DFT results

Calculations on neutral Sb on the P site in La2Pt2SbP [P3m1] (24-atom host supercell) with HSE06 yield a D(E) averaged from about 0.4 eV below to about 0.4 eV above EF of 0.272 states/eV per atom.
With LDA, we obtain for SrCa5O6 [C2/m] a computed width of the largest electronic gap close to EF of 3.376 eV and a computed occupied-unoccupied gap of 3.376 eV.
Calculations on LaCu2Ag2Si2 [P2/m] with r2SCAN yield a computed electronic band gap of 0.00 eV.
Calculations on the (110) surface of WMoPt4 [P4/mmm] (7.8 Å film) with HSE06 yield a work function of 4.95 eV.
With HSE06, we obtain for a neutral Ga self-interstitial in In6GaN7 [Imm2] (28-atom host supercell) a computed width of the largest electronic gap close to EF of 0.233 eV and a computed occupied-unoccupied gap of 0.000 eV.
Calculations on the (010) surface of K2HOBr [P21/m] (6.3 Å film) with HSE06 yield a distance between the top and bottom atomic planes of the slab of 5.313 angstrom and a shortest nearest-neighbor distance of 0.956 angstrom.
Calculations on Co incorporated on the Ga sublattice in Ti2GaN [P63/mmc] (on 1 of 8 sublattice sites) with r2SCAN yield a lattice parameter a of 2.991 angstrom, a c of 13.17 angstrom, an average distance from the impurity site to the 12 nearest atoms of 2.847 angstrom and a volume change per atom of -1.077 %.
With HSE06, we obtain for neutral O at an interstitial site in MgCdHg2Se4 [P3m1] (32-site supercell, all Δμ = 0 relative to the elemental phases) (remark: doubtful: it includes the strain energy of another functional's geometry) a ΔEf of -0.66 eV.
With PBEsol, we obtain for a (101) slab of Pt5Zn4Ga [P4/mmm] (5.6 Å thin film) a surface energy γ of 1.70 J/m2.
With r2SCAN+rVV10, we obtain for a (100) slab of Pb3SnSe4 [I4/mmm] (15.2 Å thin film) an electron affinity (EA) of 3.70 eV.
Calculations on Ba2PdSn6 [P-3m1] with r2SCAN-L yield a D(E) averaged from about 0.2 eV below to about 0.2 eV above EF of 0.371 states/eV per atom.
With PBEsol, we obtain for a neutral vacancy on the C sublattice (site 3 of 6) in ZrTaC2 [P3m1] (36-site supercell, all Δμ = 0 relative to the elemental phases) a ΔEf of 0.50 eV.